Task: estimate the r2SCAN with HSE06 band edges result for Zr on Cu's site in CuInZrSe3 [Cmcm] (remark: further charges may be stable).
Answer: no. of unpaired electrons for defect charge +3 0.00, no. of unpaired electrons for defect charge +2 1 and no. of unpaired electrons for defect charge +1 0.00

Q: What does r2SCAN+rVV10 with HSE06 band edges give for a Sn-on-Mg antisite in MgBeSn2As4 (magnesium beryllium tin arsenide) [I-4, no. 82] (remark: further charges may be stable)?
A: The no. of unpaired electrons for defect charge +2 is 0.00 and the no. of unpaired electrons for defect charge +1 is 1.

Task: estimate the r2SCAN+rVV10 with HSE06 band edges result for F replacing O in PdI2O6 [Pbca, no. 61] (site 8c at 0.24 0.72 0.29).
Answer: no. of unpaired electrons for defect charge +1 0.00, no. of unpaired electrons for defect charge 0 1 and no. of unpaired electrons for defect charge -1 0.00

Q: What does r2SCAN+rVV10 with HSE06 band edges give for an Al interstitial in defect chalcopyrite Al2CdTe4 [I-4, no. 82] (remark: further charges may be stable)?
A: The no. of unpaired electrons for defect charge +3 is 0.00, the no. of unpaired electrons for defect charge +2 is 1 and the no. of unpaired electrons for defect charge +1 is 0.00.

Q: What does r2SCAN with HSE06 band edges give for an O interstitial in Rb4ThMo4O16 (rubidium thorium molybdenum oxide) [C2/c, no. 15] (remark: further charges may be stable)?
A: The no. of unpaired electrons for defect charge +2 is 0.00, the no. of unpaired electrons for defect charge +1 is 1, the no. of unpaired electrons for defect charge 0 is 0.00 and the no. of unpaired electrons for defect charge -2 is 0.00.

Q: What does r2SCAN with HSE06 band edges give for a vacancy on the Zr sublattice in Ba2Zr7O16 (barium zirconium oxide) [R-3, no. 148] (site 18f at 0.0 0.37 0.88)?
A: The no. of unpaired electrons for defect charge -4 is 0.00.

Q: What does r2SCAN with HSE06 band edges give for C replacing O in SiO2 [I-42d, no. 122]?
A: The no. of unpaired electrons for defect charge +2 is 0.00, the no. of unpaired electrons for defect charge +1 is 1, the no. of unpaired electrons for defect charge 0 is 2, the no. of unpaired electrons for defect charge -1 is 1 and the no. of unpaired electrons for defect charge -2 is 0.00.

Q: What does r2SCAN with HSE06 band edges give for Si on Al's site in Al17O21N3 [P1] (site 1a at 0.65 0.66 0.68) (remark: further charges may be stable)?
A: The no. of unpaired electrons for defect charge +1 is 0.00 and the no. of unpaired electrons for defect charge 0 is 1.

Q: What does r2SCAN+rVV10 with HSE06 band edges give for As replacing Se in Rb3GePSe7 [P-1, no. 2] (site 2i at 0.04 0.93 0.69)?
A: The no. of unpaired electrons for defect charge +1 is 0.00, the no. of unpaired electrons for defect charge 0 is 1 and the no. of unpaired electrons for defect charge -1 is 0.00.

Q: What does r2SCAN with HSE06 band edges give for interstitial O in Nb9O21(PO4) [I-4] (remark: By its imaginary polar vibration the perfect crystal would distort at 0 K, and these numbers are for the undistorted form)?
A: The no. of unpaired electrons for defect charge +2 is 0.00, the no. of unpaired electrons for defect charge +1 is 1, the no. of unpaired electrons for defect charge 0 is 0.00 and the no. of unpaired electrons for defect charge -2 is 0.00.

Q: What does r2SCAN with HSE06 band edges give for In on Cd's site in Cd4BeS5 [I-4] (remark: further charges may be stable)?
A: The no. of unpaired electrons for defect charge +1 is 0.00 and the no. of unpaired electrons for defect charge 0 is 1.

Task: estimate the r2SCAN with HSE06 band edges result for P replacing Si in Al2Si2O7 [C2/c, no. 15].
Answer: no. of unpaired electrons for defect charge +1 0.00, no. of unpaired electrons for defect charge 0 1 and no. of unpaired electrons for defect charge -1 0.00

Task: estimate the r2SCAN with HSE06 band edges result for Al replacing Ti in Sr2TiO9P2 [Cc, no. 9] (remark: further charges may be stable).
Answer: no. of unpaired electrons for defect charge 0 1 and no. of unpaired electrons for defect charge -1 0.00

Task: estimate the r2SCAN with HSE06 band edges result for Mg vacancy in Mg2ZnSeS2 [Cmc21].
Answer: no. of unpaired electrons for defect charge +2 0.00, no. of unpaired electrons for defect charge -1 1 and no. of unpaired electrons for defect charge -2 0.00

Task: estimate the r2SCAN with HSE06 band edges result for N replacing O in CaGa2O4 (calcium gallium oxide) [Pna21, no. 33] (site 4a at 0.09 0.13 0.52).
Answer: no. of unpaired electrons for defect charge +3 2, no. of unpaired electrons for defect charge +2 1, no. of unpaired electrons for defect charge +1 0.00, no. of unpaired electrons for defect charge 0 1 and no. of unpaired electrons for defect charge -1 0.00

Task: estimate the r2SCAN with HSE06 band edges result for Ce replacing Ca in Ca2Zr3O8 (calcium zirconium oxide) [C2/m, no. 12] (remark: further charges may be stable).
Answer: no. of unpaired electrons for defect charge +2 0.00 and no. of unpaired electrons for defect charge +1 1